Computed values

trigonal Ca2SCl2 (#164)
functional: PBEsol+D3
atomic volume: 24.2 Å3/atom

(001)-oriented cubic TaSn surface (#198), 8.1 Å slab
functional: DFT-r2SCAN
γ_surf: 1.42 J m⁻²

tetragonal Ca2Zn7Ga (#115), Au on the Zn site (site 2 of 5), doped with 14.3% gold
functional: DFT-PBEsol
N(E) within ~0.4 eV of EF: 0.420 states/eV per atom

triclinic NbSe2Cl2 (#2), freestanding sheet, 1L nanosheet
functional: GLLB-SC
calculated min. direct gap: 2.204 eV

orthorhombic LuCoH3 (#63)
functional: HISS
N(E) within ~0.4 eV of EF: 0.086 states/eV per atom

tetragonal YNi2GeP (#107), neutral P self-interstitial, pure-element reservoirs, 25-atom supercell
functional: DFT-r2SCAN
E_f: 3.14 eV

BaAl2Ga2O7 (P63/m)
functional: DFT (LDA)
remark: doubtful: it includes the strain energy of another functional's geometry
E_f: -2.94 eV/atom

tetragonal In3O4 (#141)
functional: DFT-r2SCAN
unit-cell parameter a: 6.566 Å
unit-cell edge length c: 9.277 Å

tetragonal TiCr2Pt9 (#123), Fe on the Cr site, 1 out of 8
functional: DFT-PBEsol
unit-cell parameter a: 3.878 Å
unit-cell edge length c: 11.62 Å
average distance from the impurity site to the 12 nearest atoms: 2.739 Å
change in average atomic volume: -0.002 %

cubic YPd3Se4 (#223), neutral Pd-on-Se antisite defect, 32-atom supercell
functional: DFT-r2SCAN
average outward displacement of the defect's nearest neighbors: 0.078 Å
maximum atomic displacement in the host lattice: 0.110 Å

tetragonal Ti3NiAgAl (#139)
functional: EAM (force field)
isotropic shear modulus μ (Hill approximation): 30.96 GPa
Young's modulus (Voigt–Reuss–Hill average): 84.04 GPa
highest Γ-point phonon frequency of the simulation cell: 284.9 1/cm
ΔE_mix vs. P4/mmm Ti3Ni2Al and P4/mmm Ti3Ag2Al: 49.51 meV per atom
Poisson's ratio νH in the Hill approximation: 0.357
polycrystalline longitudinal sound velocity: 4.980 km/s

trigonal Rb3LuP2O8 (#164), neutral P vacancy defect, pure-element reservoirs, 42-atom supercell
functional: DFT-PBEsol
E_f: 11.72 eV

alpha-TiAu, Fe on the Ti site, 1 out of 16
functional: DFT-r2SCAN
substitutional energy: 1.51 eV

(100)-oriented monoclinic Zr2Pt2Ga surface (#15), 4.4 Å slab
functional: DFT-r2SCAN
N(E) within ~0.2 eV of EF: 0.670 states/eV per atom

rhombohedral WMoSe4 (#160), neutral W-on-Mo antisite defect, 24-atom supercell
functional: r2SCAN+rVV10
average outward displacement of the defect's nearest neighbors: -0.001 Å
maximum atomic displacement in the host lattice: 0.006 Å

beta-AgGaO2, Cd on the Ga site, 1 out of 8
functional: r2SCAN+D3(BJ)-ATM
substitutional energy: 3.85 eV

orthorhombic TiSiO4 (#65)
functional: DFT-PBEsol
calculated min. direct gap: 1.046 eV

orthorhombic Ba2AuCu (#38)
functional: DFT-r2SCAN
N(E) within ~0.2 eV of EF: 0.719 states/eV per atom
Fermi velocity averaged over the Fermi surface: 4.314 10⁵ m/s

triclinic Hf3Ta4C7 (#2)
functional: DFT-PBEsol
N(E) within ~0.4 eV of EF: 0.269 states/eV per atom

SnGeSi6 (Pmm2), neutral Sn vacancy, 32-atom cell, from the pure elements
functional: LAK
remark: doubtful: it includes the strain energy of another functional's geometry
E_f: 2.53 eV

MgNiN (P4/mmm), (110) surface, 6.6 Å film
functional: DFT-HSE06
remark: doubtful
magnetic moment: 0.33 Bohr magnetons per atom

(010)-oriented orthorhombic Y3Zn2Al3 surface (#63), 10.5 Å slab
functional: DFT-HSE06
calculated energy gap: 0.00 eV

Y3CuGa2Al3 (P31m), neutral Y-on-Ga antisite, 27-atom cell
functional: DFT-r2SCAN
N(E) within ~0.4 eV of EF: 0.448 states/eV per atom

hexagonal Na3LiB4C4 (#187)
functional: WC
remark: doubtful: it includes the strain energy of another functional's geometry
E_f: -0.12 eV/atom